Q: What does r²SCAN+U give for LiCuCoF6 (space group Cmmm, orthorhombic)?
A: The volume is 11.1 Å^3/atom.

Q: What does DFT-HSE06 give for LaCuZnAs2 (space group P3m1)?
A: The calculated E_g is 0.43 eV.

Q: What does HSEsol give for CsKNaSb (space group F-43m)?
A: The calculated smallest valence-to-conduction band separation at the same k-point is 1.54 eV, the density is 3.75 g/cc and the formation energy ΔE_cp relative to the most competing phases is 33 meV per atom.

Task: estimate the r²SCAN+U result for Sr4Co3RhO12 (space group P1, triclinic) (remark: the magnetic order is undecided).
Answer: largest site-resolved magnetic moment 2.83 μB, spontaneous magnetization 0.39 T and energy of the lowest non-ferromagnetic order relative to the ferromagnetic state 1 meV per magnetic atom